DFT results

Mg_Hf in the TiN(001)–m-HfO2(010)–TiN(001) capacitor stack with 3.7 surplus O per nm², N = 9.4×10¹³ cm⁻², m-HfO2 site coordinated to 6 O, 3.2 Å from the electrode's outermost plane at interface 1; PBEsol (remark: one site in one model); electron transfer to the electrode from the defect (QTAIM/Bader), number of electrons -0.66; Bader charge of the Mg atom 1.74 e